Calculated properties

[HSE06 ΔSCF on r2SCAN+rVV10 geometries] clean m-HfO2(-111), F atom (bonded to C; F-C 1.36 Å; one of 4 alike) of intact adsorbed hexafluorobutadiene, surface coverage 0.76 nm⁻² (remark: not checked against measurements; at best metastable, as a reacted form is lower): ΔBE F 1s vs. gaseous C4F6 reference averaged over 4 F atoms bonded to C = -2.16 eV